Computed values

Compound	System	Functional	Remark	Result
a-Ga2O3:H_i	180-atom cell, configuration 7	DD-PBE0	a learned potential made the glass; not checked against measurements	(+1/-1) transition level below the conduction band minimum (most stable site for each charge state, hydride only for charge -1) 0.23 eV; energy separation EC − ET for the +1/-1 transition between the lowest-energy sites of the two charge states 0.64 eV
H_i near the Si3N4/Al0.25Ga0.75N interfaces (polar faces of Al0.25Ga0.75N)	interface 2: Si3N4 on the (000-1) N-terminated face of Al0.25Ga0.75N, site 5.8 Å into the Al0.25Ga0.75N, bonded to 1 N at q = +1, to 3 Al at q = -1	TASK	one site in one model; shallow levels aren't counted; its depth differs with its charge	stable charge state at the VBM of Al0.25Ga0.75N 1 e; stable charge state for the Fermi level at the Al0.25Ga0.75N conduction band minimum -1 e